Crystal  System  Theory  Remark  s-channel spin population in the atom's projector augmented-wave sphere [electrons]  p spin population ρp inside the atom's PAW sphere [electrons]  Spin-up minus spin-down d occupation in the atom's PAW sphere [electrons]
amorphous InGaZnO4  Zn atom (neighbours O at 1.92, 1.96 and 1.99 Å; H at 2.11 Å; nearest metal In at 2.79 Å; 2.11 Å from the defect) at an O vacancy holding one H (charge 0; as H on metal; the missing O was bonded to 1 In and 3 Zn; nearest metals In at 1.6 Å, Zn at 2.2 Å, Zn at 2.3 Å, Zn at 3.0 Å and In at 3.2 Å)  HSE06 on r2SCAN geometries  a learned potential made the glass; it may ionize in a larger cell; this form is never the stable one in HSE06  0.030  0.032  0.012